## Hf2TiRh in P4/mmm
r²SCAN results
reflectance (450 nm): 47 %
reflectance (550 nm): 57 %
reflectance (633 nm): 62 %
reflectance (650 nm): 62 %